DFT results

Q: What does MACE-MPA-0 (machine-learned potential) give for RuPdGaAl in No. 216?
A: The E_f is -0.63 eV per atom.

Q: What does DFT-HSE06 give for KAg2PSe4 in No. 121?
A: The E_f is -0.49 eV per atom.

Task: estimate the PET-MAD-S 1.6 (machine-learned potential) result for Li2HgSiSe4 in No. 31.
Answer: E_f -0.85 eV per atom

Q: What does optPBE-vdW give for LaCu2O4 in No. 88 (remark: doubtful: it includes the strain energy of another functional's geometry)?
A: The E_f is -1.85 eV per atom.